Within r2SCAN meta-GGA, C4 S4 V7 Zr1 in P-3m1 (middle dopant pair) is found to have a shortest distance between the two Zr atoms of 4.391 Å.